We ran DFT-r2SCAN on RbF·H2O (C2/m) and found that its bulk modulus B_0 is 24 GPa.
When NaTi5O4 (R3m) is calculated with r2SCAN+rVV10, the volume per atom is 11.4 Å³/atom.
When LiZn2Be2AlS6 (Pna2_1) is calculated with DFT-r2SCAN, the net magnetic moment μ is 0.00 μB per atom.
When SrLa2Ni9In6 (P6/mmm) is calculated with DFT-r2SCAN, the net magnetic moment μ is 0.00 μB per atom.
When Na7Li (P4/nmm) is calculated with DFT-r2SCAN, the formation enthalpy is 0.01 eV per atom.
We ran band alignment (HSE06, as a correction to r2SCAN+rVV10) on the (0001) surface of Rb3Rh2I9 (R3m) and found that its limiting carrier injection barrier from rutile TiO2 (HSE06) is -2.36 eV, its HSE06 valence band offset E_v(rutile TiO2) − E_v(material) is -2.36 eV and its HSE06 conduction band minimum of the most stable surface referenced to the rutile TiO2 CBM is 0.71 eV.
When Mg4InTe30O65 (R-3) is calculated with DFT-r2SCAN (remark: the magnetic order is undecided), the largest atom-resolved magnetic moment is 0.02 μ_B, the saturation magnetization is 0.01 T and the abs((N_↑ − N_↓)/(N_↑ + N_↓)) at E_F is 20 %.
When Sr16Bi8Sc6InIrO48 (P-1) is calculated with r2SCANh, the density ρ is 6.70 g/cm³.